Task: estimate the DFT (r2SCAN) result for B incorporated in Si(001) at ε = +4% under As exposure with Δμ(As) = 0 eV.
Answer: surface energy per unit area 0.573 J/m^2, surface-clearing potential -0.871 eV, average of the surface stress 2.01 N/m, distance from a phase boundary 0.75 eV and energy change upon segregation ΔE_seg 0.0559 eV

Q: What does r²SCAN, for its lowest face give for AcN (actinium mononitride) in Fm-3m, #225?
A: The E_surf is 0.52 J/m^2 and the ionization potential of the surface is 2.63 eV.

Task: estimate the r²SCAN, for its lowest face result for NiB (nickel monoboride) in Cmcm, #63.
Answer: E_surf 1.69 J/m^2 and workfunction ϕ 5.28 eV

Task: estimate the LDA result for Sb incorporated in Ge(001) at ε = −1% under As exposure with Δμ(As) = −0.2 eV.
Answer: surface energy per unit area 0.593 J/m^2, surface-clearing potential -0.666 eV, average of the surface stress 1.63 N/m, distance from a phase boundary 0.47 eV and energy change upon segregation ΔE_seg -1.22 eV

Task: estimate the r²SCAN result for Si incorporated in Ge(001) at ε = +1% under Te exposure with Δμ(Te) = −0.08 eV.
Answer: surface energy per unit area 0.221 J/m^2, surface-clearing potential -0.928 eV, average of the surface stress -0.420 N/m, distance from a phase boundary 0.85 eV and energy change upon segregation ΔE_seg -0.0977 eV

Task: estimate the r²SCAN, for its lowest face result for BaYS2 in Fd-3m.
Answer: E_surf 0.52 J/m^2 and workfunction ϕ 1.71 eV